Simulation summary

crystal; symmetry; case; functional; remark; result
aluminium antimonide; -; bismuth at the aluminum position; r2SCAN+rVV10 with HSE06 band edges; unreliable, as a larger cell changes the relaxation energy greatly; "E_rel (e⁻ capture at q = +1) 0.14 eV; avg. phonon energy (e⁻ capture at q = +1) 28 meV"
Al2SiO5 in non-crystalline form; -; reaction Al-O + HBr → Al-Br + H-O of one molecule with one Al-O bond, at one 1.92 Å bond selected for low transition-state and product energies, attacked Al coordinated by 5 O, leaving O by 3 Al, Al–O–Al angles of 124° and 127° to the breaking bond; r2SCAN on r2SCAN+rVV10 geometries; "barely checked against measurements; a learned potential made the glass; probably about 0.2 eV too low, to judge by coupled cluster on molecules; the search is unsure in glasses with a metal"; "E(TS) − E(free molecule) − E(empty glass) 0.17 eV; activation energy relative to the molecule's lowest-energy state next to the bond 0.41 eV"
aluminium nitride; -; tungsten at the aluminum position, net spin moment: 1 μB for charge +2, 2 μB for charge +1; DD-r2SCAN; such values missed their lab check; "full width at half maximum of the emission band at 0 K for electron capture at charge +2 0.55 eV; PL band width W(0 K) for hole capture by the +1 state 0.53 eV"
amorphous GaZnO_x (Ga/Zn = 2/1); -; "Ga atom (bonded to 4 O; 2.94 Å from the defect) at interstitial H (charge +1; as a hydroxyl; nearest metals Ga at 2.3 Å, Zn at 2.5 Å, Zn at 2.5 Å, Ga at 2.9 Å and Ga at 3.1 Å)"; r2SCAN; "not checked against measurements; a learned potential made the glass; without the cell's charged background, about 0.2 eV higher per unit of positive charge; with the core hole its sign may differ"; "initial-state Ga 1s core-level binding energy shift relative to the Ga average in the defect-free film 0.04 eV; change in the atom's initial-state Ga 1s binding energy on introducing the defect 0.08 eV"
amorphous GaZnO_x (Ga/Zn = 1/1); -; "O atom (bonded to 1 Ga and 2 Zn; 3.35 Å from the defect) at interstitial H (charge -1; as H on metal; nearest metals Zn at 1.6 Å, Zn at 2.0 Å, Zn at 3.2 Å, Ga at 3.2 Å and Zn at 3.5 Å)"; r2SCAN; "such values missed their lab check; a learned potential made the glass; usually not the lowest form at this charge; the sign means little, as η is near 1"; "¹⁷O quadrupolar coupling constant C_Q -2.97 MHz; quadrupolar asymmetry 0.97"
pristine Ta(110); -; "C atom (in C6H18HfN3; bonded to 3 H and N; C-N 1.44 Å) of the adsorbed product of the step Hf(NMe2)4 → Hf(NMe2)3* + NMe2*, surface concentration Γ = 0.81 nm⁻²"; r2SCAN+rVV10; the product may have lower forms; "minimum bond distance r_min(C–H) 1.09 angstrom; largest bonded C–H distance 1.10 angstrom; z coordinate relative to the highest non-hydrogen atom of the slab without adsorbate 4.2 angstrom"
sphalerite-type ZnO with Na and Sc occupying 25% and 25% of the cation sublattice, respectively; -; σ = 0, single SQS configuration, Zn24Na12Sc12O48; r2SCAN+rVV10; not checked against measurements; cell parameter a 4.712 angstrom
amorphous In-Ga-Zn oxide (In:Ga:Zn = 1:4:1); -; "O atom (bonded to 1 In, 1 Ga and 2 Zn; 3.26 Å from the defect) at an O vacancy (charge 0; the missing O was bonded to 3 Ga; nearest metals Ga at 1.2 Å, Ga at 1.7 Å, Ga at 3.0 Å, Zn at 3.1 Å and Ga at 3.5 Å)"; LAK on r2SCAN geometries; "such values missed their lab check; a learned potential made the glass"; ¹⁷O quadrupolar coupling constant C_Q 3.79 MHz
parallel bilayer of CdI2-type PbBr2 midway between AbC AbC and AbC BcA stacking; -; sites labeled bottom to top, uppercase for anions and lowercase for cations; optB86b-vdW; "not checked against measurements; sensitive to the choice of valence shells"; "total energy relative to the AbC AbC-stacked bilayer 21.34 meV per unit cell; interlayer distance between facing atomic planes 3.131 angstrom"
4H-carborundum; P63mc; rhodium interstitial, 4H polytype, charge +1, spin 1, about C3v symmetry, nucleus: Si with 4 C at 1.88 to 1.89 Å, 3.78 Å from the atom with the most spin, mean of 3 alike; DD-PBE0 on HSE06 geometries; the ground state is unsure; integrated spin magnetization in the atom's Voronoi volume 0.020 electrons
HCOOH* dissociation into CHOH* + O* on the Ir(211) surface at an acac coverage of 1.6 nm⁻²; -; 1.82 nm² cell, acac: acetylacetonate; harmonic transition-state theory on RPBE//rev-vdW-DF2; "the layer has a lower arrangement that the search missed; counts from the reactant's rearranged layer; the top may be too high, as its layer is in a higher form than the reactant's; the search may have missed a lower arrangement of the layer; any barrier to entering the layer is left out"; log10(reaction probability per collision from the gas) at 300 °C, site blocking by the layer ignored -9.7
distorted cubic TaN(100) without adsorbates; -; C atom (bonded to 2 C and 2 Co) of intact adsorbed dicobalt hexacarbonyl tert-butylacetylene, surface concentration Γ = 0.65 nm⁻²; RPBE ΔSCF on r2SCAN+rVV10 geometries; "its lab check passed, but had no case like this; the thin slab distorts; the surface is metastable, as it has a lower form; a lower magnetic state wasn't used; partly dissociated, with a bond stretched by over 18%; the slab is probably too thin, so it may be 0.4 eV off"; C 1s binding energy (referenced to the Fermi level, calibrated to one measured line) 283.67 eV
aqueous cleavage of the In-O bond of In(OH)2(H2O)-OSn(OH)3 (a cluster model of an oxide of In, Ga, Zn or Sn, such as IGZO or ITO) by HF with H3O⁺; -; 3 additional explicit water molecules, 1 M preassociated etchant, incoming ligand binds to the metal first; ωB97M-V/SMD//B3LYP-D4; "this method missed its lab check; the metal has fewer neighbors than in many solids, so may react far more easily than its film; the metal may hold too few waters; ωB97M-V's barriers on metals are below measured ones; forms with a further bridge, which can be much lower, were left out"; "gas-phase electronic contribution to the activation free energy at 25 °C 56.0 kJ/mol; continuum solvation contribution to ΔG‡ at 25 °C 4.6 kJ/mol; contribution of the zero-point energy change to the free energy of activation at 25 °C -10.4 kJ/mol; thermal enthalpy correction to ΔG‡ (excluding ZPE) at 25 °C 1.8 kJ/mol; entropic barrier −TΔS‡ at 25 °C -4.9 kJ/mol"
the reaction WOI3* → WI3* + O* on W(110); -; -; optB88-vdW//rev-vdW-DF2; "the same calculation in rev-vdW-DF2 missed its lab check; further bonds break past the saddle"; transition-state energy relative to the adsorbed reactant 0.19 eV
CrF3(01-12) at its fivefold site; -; reaction Cr* + 3 F* + 2 SiCl4(g) → Cr vacancy + CrFCl2(g) + 2 SiFCl3(g) at a top Cr atom (originally bonded to 5 F), lateral cell area of 1.27 nm²; r2SCAN+rVV10; "this method missed its lab check on which materials etch; includes a rearrangement of the surface"; overall ΔE per removed atom 4.93 eV
initially bare Si(100), with buckled dimers (p(2×2)), after adsorbing 13.5 F per nm²; -; 1.18 nm² cell; r2SCAN+rVV10; "a rebuilt layer, which a real surface needn't reach; this method missed its lab check on level shifts"; "valence band edge of the top half of the slab, referenced to the vacuum level -6.67 eV; local LUMO energy in the slab's upper half (vacuum level as zero) -5.11 eV"